DFT results

crystal & system & functional & remark & r_min(Sr–N), charge state q = +1 [Å] & strontium displacement from the lattice site in the +1 charge state [Å] & r_min(Sr–N), charge state q = 0 [Å] & strontium displacement from the lattice site in the 0 charge state [Å] \\
\hline
anosovite-type tantalum(V) nitride & Sr replacing Ta, Wyckoff position 4c, coordinated by 6 N at an average distance of 2.08 Å & r2SCAN & this charge state isn't settled & 2.39 & 0.46 & 2.36 & 0.38 \\